First-principles data

Within VASP (PBE), the TiN/HfO<sub>2</sub> (1.8 nm)/SiO<sub>2</sub> (0.7 nm) stack with 1 Al in the cap plane, 3 vacancies in the oxygen plane and 4 vacancies in the contact plane is found to have a V<sub>th</sub> of 0.129 V, a decimal logarithm of the gate-oxide leakage current density of -3.14 A/cm² and an effective work function of 4.33 eV.

Within our DFT code (PBE), TiC on 2.9 nm HfO2 and 0.4 nm SiO2, oxygen plane with 3 N, contact plane with 3 Al and 1 Ga is found to have a V<sub>th</sub> of 0.604 V, a decimal logarithm of the gate-oxide leakage current density of -9.15 A/cm², a Q<sub>ch</sub>/q of 1.43 10¹²/cm², an effective work function of 4.81 eV and an ideal work of adhesion of 5.71 J m⁻².

Within our DFT code (LDA), the SiO<sub>2</sub>(0.7 nm)/HfO<sub>2</sub>(1.8 nm)/MoC structure whose capping and contact planes respectively contain 1 Al and 2 Pt is found to have a V<sub>th</sub> of 0.625 V, a decimal logarithm of the gate-oxide leakage current density of -5.79 A/cm², a Q<sub>ch</sub>/q of 1.12 10¹²/cm², an effective work function of 4.83 eV and an ideal work of adhesion of 3.56 J m⁻².